Within r2SCAN+rVV10, Rb3Pb2USe6 (C2/m) is found to have a magnetic moment per atom of 0.00 μ_B/atom.

Nb$_2$FeRu$_5$B$_2$ (P4/mbm) was studied in r2SCAN meta-GGA, where its density of electronic states at ε$_F$ equals 0.43 per eV per atom.

Within r2SCAN meta-GGA, Y2ScGaC (P4/mmm) is found to have a second-order elastic constant C$_{11}$ of 207 GPa, a second-order elastic constant C$_{12}$ of 24.0 GPa, a second-order elastic constant C$_{13}$ of 38.3 GPa, a second-order elastic constant C$_{33}$ of 202 GPa, a second-order elastic constant C$_{44}$ of 74.2 GPa and a second-order elastic constant C$_{66}$ of 62.2 GPa.

Ba$_8$Pt$_3$Ag$_2$ (C2/m) was studied in r2SCAN meta-GGA, where its EFG tensor eigenvalue V$_{zz}$ for Ag equals 1.88 ×10²¹ V/m² and its asymmetry parameter of the electric field gradient at Ag equals 0.79.